MgSn2Sb2 [Cmc21] was studied in vdW-DF3-opt2, where its N(E) within ~0.2 eV of E_F equals 0.225 states/eV per atom. Within HSE, WTi3C4 [I4/mmm] is found to have a N(E) within ~0.2 eV of E_F of 0.219 states/eV per atom. SnSi3 [P-6m2] was studied in LDA, where its N(E) within ~0.2 eV of E_F equals 0.107 states/eV per atom. Within AM05, Hf2InN [R3m] is found to have a N(E) within ~0.2 eV of E_F of 0.360 states/eV per atom, an average Fermi velocity of 4.875 10⁵ m/s and a structural energy difference relative to the P63/mmc form of 14.91 meV/atom. Within HSE, Zr2TaCN [C2] is found to have a N(E) within ~0.2 eV of E_F of 0.249 states/eV per atom. Mn5Fe [P-62m] (+3.38% shear strain between [11-20] and [1-100]) was studied in r²SCAN, where its N(E) within ~0.2 eV of E_F equals 1.201 states/eV per atom, its strain-induced change in total energy equals 4.547 meV/atom and its σ_shear equals 3.877 GPa. Within HSE, CdRh2Al [Fm-3m] (on the lattice of CdRh2In) is found to have a N(E) within ~0.2 eV of E_F of 0.294 states/eV per atom and an average Fermi velocity of 7.856 10⁵ m/s. HfCoZn [Cmcm] was studied in LDA, where its N(E) within ~0.2 eV of E_F equals 0.534 states/eV per atom.